1. Pb2TiZrO6 in Pmm2: DFT-r2SCAN computed minimum vertical band gap 2.788 eV
2. GeSi2N4 in P2_1/m, +2% biaxial strain in the (001) plane, other dimensions held: HSE06@PBE computed minimum vertical band gap 5.222 eV
3. Li2NbAsO6 in R3: GW (G₀W₀@PBE) computed minimum vertical band gap 4.836 eV
4. W2SSe3 in C2/m: HSE06@PBE computed minimum vertical band gap 1.847 eV